According to r²SCAN, Ag2Pt2Ga (space group Immm, orthorhombic) (lattice parameters set to Mg2Pt2Ga values) has a mean distance to the nearest neighbour of 2.607 Å and a mean distance from the Ag site to its 15 nearest neighbours of 3.102 Å. At the PBEsol level, V2Pt2S6TeSe (space group Cm, monoclinic) (lattice parameters set to Nb2Pt2S6TeSe values) shows a mean distance to the nearest neighbour of 2.374 Å and a mean distance from the V site to its 5 nearest neighbours of 2.372 Å. At the r²SCAN+D3(BJ) level, Hf2ZrSe4Te2 (space group P-3m1) (+1.5% biaxial strain in the (0001) plane, other dimensions held) shows a mean distance to the nearest neighbour of 2.732 Å, a shortest distance from Se to its first shell of neighbours of 2.668 Å and a longest distance from Se to its first shell of neighbours of 2.713 Å. At the r²SCAN level, Sc3InN4 (space group C2/c) (+3% biaxial strain in the (001) plane, other dimensions held) shows a mean distance to the nearest neighbour of 2.274 Å, a shortest distance from N to its first shell of neighbours of 2.247 Å and a longest distance from N to its first shell of neighbours of 2.379 Å. According to PBEsol, Y2Co2CAl2 (space group C2/m, monoclinic) (lattice parameters set to Y2Co2CSn2 values) has a mean distance to the nearest neighbour of 2.192 Å and a mean distance from the Al site to its 3 nearest neighbours of 2.408 Å. At the r²SCAN level, Nb3Mo2Ru (space group Cmmm) (+1.5% biaxial strain in the (001) plane, other dimensions held) shows a mean distance to the nearest neighbour of 2.789 Å, a shortest distance from Ru to its first shell of neighbours of 2.792 Å and a longest distance from Ru to its first shell of neighbours of 2.811 Å. At the r²SCAN level, Sc4BiSe3 (space group Pmmm, orthorhombic) (+2.4% uniaxial deformation along [010], cell otherwise fixed) shows a mean distance to the nearest neighbour of 2.761 Å, a shortest distance from Bi to its first shell of neighbours of 2.884 Å and a longest distance from Bi to its first shell of neighbours of 2.932 Å. According to r²SCAN, antiperovskite Sc3InN (space group Pm-3m) (+2.4% biaxial strain in the (111) plane, other dimensions held) has a mean distance to the nearest neighbour of 2.450 Å, a shortest distance from Sc to its first shell of neighbours of 2.267 Å and a longest distance from Sc to its first shell of neighbours of 2.267 Å. At the r²SCAN level, NbCrF6 (space group P4/mmm) (on the lattice of NbMoF6) shows a mean distance to the nearest neighbour of 1.995 Å and a mean distance from the Cr site to its 6 nearest neighbours of 2.075 Å. At the r²SCAN+rVV10 level, BiFeO3 (space group P4mm, tetragonal) (+2.4% uniaxial deformation along [110], cell otherwise fixed) shows a mean distance to the nearest neighbour of 1.991 Å, a shortest distance from Fe to its first shell of neighbours of 1.831 Å and a longest distance from Fe to its first shell of neighbours of 1.989 Å. According to PBEsol, SrMoFeP2 (space group I-4m2, tetragonal) (++− spin pattern) has a mean distance to the nearest neighbour of 2.513 Å. According to HSE06, Nb2Ru3Sn2 (space group R3m, rhombohedral) (sheared by +0.75% between the [1-100] and [11-20] axes) has a mean distance to the nearest neighbour of 2.654 Å, a shortest distance from Nb to its first shell of neighbours of 2.648 Å and a longest distance from Nb to its first shell of neighbours of 3.073 Å. At the HSE06 level, Cs2NaSbClF5 (space group I4mm, tetragonal) (lattice parameters set to Cs2NaFeClF5 values) shows a mean distance to the nearest neighbour of 2.404 Å and a mean distance from the Sb site to its 5 nearest neighbours of 2.188 Å. According to r²SCAN+rVV10, TaSn2PtS8 (space group P2/m, monoclinic) (ε_biax = +1% in the (001) plane, all other strains zero) has a mean distance to the nearest neighbour of 2.503 Å, a shortest distance from Sn to its first shell of neighbours of 2.556 Å and a longest distance from Sn to its first shell of neighbours of 2.565 Å. At the r²SCAN level, TiVMo2O6 (space group R3, rhombohedral) (+2% uniaxial deformation along [0001], cell otherwise fixed) (remark: doubtful) shows a mean distance to the nearest neighbour of 2.030 Å, a shortest distance from Ti to its first shell of neighbours of 1.989 Å and a longest distance from Ti to its first shell of neighbours of 2.108 Å. At the r²SCAN+rVV10 level, Ti4S3SeTe4 (space group P3m1) (on the lattice of Mo4S3SeTe4) shows a mean distance to the nearest neighbour of 2.615 Å and a mean distance from the Ti site to its 6 nearest neighbours of 2.621 Å. At the r²SCAN level, V3Co7 (space group C2/m, monoclinic) (ε_biax = +1% in the (100) plane, all other strains zero) shows a mean distance to the nearest neighbour of 2.431 Å, a shortest distance from V to its first shell of neighbours of 2.396 Å and a longest distance from V to its first shell of neighbours of 2.744 Å. At the PBEsol level, CdMoF6 (space group R-3, rhombohedral) (lattice parameters set to MgMoF6 values) shows a mean distance to the nearest neighbour of 1.984 Å and a mean distance from the Cd site to its 6 nearest neighbours of 2.216 Å. At the r²SCAN level, Ca2HfBiO6 (space group R3, rhombohedral) (+3% uniaxial deformation along [1-100], cell otherwise fixed) shows a mean distance to the nearest neighbour of 2.158 Å, a shortest distance from Ca to its first shell of neighbours of 2.346 Å and a longest distance from Ca to its first shell of neighbours of 2.506 Å. According to r²SCAN, SrIr2Si2 (space group I4/mmm, tetragonal) (+3% uniaxial deformation along [100], cell otherwise fixed) has a mean distance to the nearest neighbour of 2.575 Å, a shortest distance from Ir to its first shell of neighbours of 2.397 Å and a longest distance from Ir to its first shell of neighbours of 2.440 Å. According to r²SCAN, FeS2 (space group Pnnm, orthorhombic) (lattice parameters set to FeSe2 values) has a mean distance to the nearest neighbour of 2.350 Å and a mean distance from the S site to its 4 nearest neighbours of 2.380 Å. At the r²SCAN level, TaNbSn4 (space group I422, tetragonal) (ε_biax = +4.5% in the (110) plane, all other strains zero) shows a mean distance to the nearest neighbour of 2.984 Å, a shortest distance from Sn to its first shell of neighbours of 2.969 Å and a longest distance from Sn to its first shell of neighbours of 3.777 Å. At the r²SCAN level, stannite Cu2HgSnSe4 (ε_biax = +2.4% in the (001) plane, all other strains zero) shows a mean distance to the nearest neighbour of 2.517 Å, a shortest distance from Hg to its first shell of neighbours of 2.735 Å and a longest distance from Hg to its first shell of neighbours of 2.735 Å. At the rVV10 level, C7H13ClN2O5 (space group P2_1/c, monoclinic) (sheared by +2.4% between the [001] and [010] axes) shows a mean distance to the nearest neighbour of 1.196 Å, a shortest distance from C to its first shell of neighbours of 1.090 Å and a longest distance from C to its first shell of neighbours of 1.161 Å. At the r²SCAN level, Cd5Hg3Se6Te2 (space group R3m, rhombohedral) (+1.5% uniaxial deformation along [1-100], cell otherwise fixed) shows a mean distance to the nearest neighbour of 2.700 Å, a shortest distance from Te to its first shell of neighbours of 2.798 Å and a longest distance from Te to its first shell of neighbours of 2.851 Å. According to r²SCAN, Ag2CoSiTe4 (space group I-42m, tetragonal) (ε_biax = +2.4% in the (001) plane, all other strains zero) has a mean distance to the nearest neighbour of 2.650 Å, a shortest distance from Si to its first shell of neighbours of 2.585 Å and a longest distance from Si to its first shell of neighbours of 2.585 Å. At the r²SCAN level, K4HgP2 (space group R-3m, rhombohedral) (ε_biax = +1% in the (11-20) plane, all other strains zero) shows a mean distance to the nearest neighbour of 2.931 Å, a shortest distance from P to its first shell of neighbours of 2.402 Å and a longest distance from P to its first shell of neighbours of 2.402 Å. According to PBEsol, TiMn2In (space group P4/mmm, tetragonal) (lattice parameters set to TiMn2Al values) (remark: doubtful) has a mean distance to the nearest neighbour of 2.549 Å and a mean distance from the In site to its 8 nearest neighbours of 2.549 Å. According to r²SCAN, AgSc3As2Te2 (space group P-4m2, tetragonal) (lattice parameters set to AgIn3As2Te2 values) has a mean distance to the nearest neighbour of 2.710 Å and a mean distance from the Sc site to its 4 nearest neighbours of 2.704 Å. According to r²SCAN+D3(BJ), NiAgBr6 (space group C2/m, monoclinic) (lattice parameters set to PdAgBr6 values) has a mean distance to the nearest neighbour of 2.434 Å and a mean distance from the Ni site to its 6 nearest neighbours of 2.410 Å. At the r²SCAN level, Ag3PSe4 (space group Pmn2_1, orthorhombic) (ε_biax = +3% in the (001) plane, all other strains zero) shows a mean distance to the nearest neighbour of 2.399 Å, a shortest distance from Se to its first shell of neighbours of 2.233 Å and a longest distance from Se to its first shell of neighbours of 2.260 Å. At the PBEsol level, MgCd3Se3Te (space group P3m1) (on the lattice of MgZn3Se3Te) shows a mean distance to the nearest neighbour of 2.498 Å and a mean distance from the Cd site to its 4 nearest neighbours of 2.556 Å.